Cd₂Ge₂As₃P (C2, monoclinic)
functional: r2SCAN and r2SCAN+rVV10
maximum polar-mode LO frequency ωLO: 369 cm⁻¹

Sr₃Gd₄O₉ (R3, rhombohedral)
functional: r2SCAN and HSE06
remark: signs depend on the cell's orientation
piezoelectric polarisation per unit strain, e11: 0.09 C m⁻²
piezoelectric polarisation per unit strain, e14: 0.09 C m⁻²
piezoelectric polarisation per unit strain, e15: -0.23 C m⁻²
piezoelectric polarisation per unit strain, e22: -0.04 C m⁻²
piezoelectric polarisation per unit strain, e31: 0.08 C m⁻²
piezoelectric polarisation per unit strain, e33: -0.65 C m⁻²

orthorhombic ZnSiN₂
functional: r2SCAN
root-mean-square displacement of Zn along one axis at 298 K: 0.066 Å
root-mean-square displacement of Si along one axis at 298 K: 0.051 Å
root-mean-square displacement of N along one axis at 298 K: 0.059 Å

PrB₂O₄Cl (P1̄, triclinic)
functional: r2SCAN
remark: 4f levels left out
E_hull: 0.0 meV atom⁻¹
theoretical density: 4.10 g/cm³

PbIBr (Pnma, orthorhombic)
functional: r2SCAN+rVV10
remark: without LO-TO splitting
top zone-centre optical mode: 135 cm⁻¹

Ag₂ZnSiTe₄ (I4̄2m, tetragonal), hole carriers
functional: HSE06 + spin-orbit coupling
S (300 K, doping 1e+18 cm⁻³): 333 μV/K
S (300 K, doping 1e+19 cm⁻³): 169 μV/K
S (300 K, doping 1e+20 cm⁻³): 96 μV/K
S (300 K, doping 1e+21 cm⁻³): 47 μV/K

KBN₂H₆ (P2₁, monoclinic), hole carriers
functional: r2SCAN + spin-orbit coupling
remark: The holes are so heavy that they may hop rather than move in bands, which the calculation assumes
S (300 K, doping 1e+18 cm⁻³): 772 μV/K
S (300 K, doping 1e+19 cm⁻³): 574 μV/K
S (300 K, doping 1e+20 cm⁻³): 376 μV/K
S (300 K, doping 1e+21 cm⁻³): 185 μV/K

Ag₂CuPO₄ (P1, triclinic)
functional: r2SCAN + spin-orbit coupling
remark: The undoped crystal's own electrons and holes change the coefficient by 10 μV/K or more up to 10¹⁹ per cm³ at 600 K and up to 10²⁰ at 900 K, and the second set's often at heavier doping and lower temperature too. Those values, of which some even have their sign reversed, hang on the gap, and on giving electrons and holes the same relaxation time. r2SCAN usually makes a gap too narrow. HSE06 gives these bands a gap of 1.60 eV
undoped Seebeck coefficient along the best-conducting direction at 600 K: -399 μV/K
undoped Seebeck coefficient along the best-conducting direction at 900 K: -303 μV/K
undoped Seebeck coefficient along the second-best conducting direction at 600 K: -309 μV/K
undoped Seebeck coefficient along the second-best conducting direction at 900 K: -248 μV/K
thermopower S at 600 K (undoped, direction of third-highest electrical conductivity): -376 μV/K
thermopower S at 900 K (undoped, direction of third-highest electrical conductivity): -311 μV/K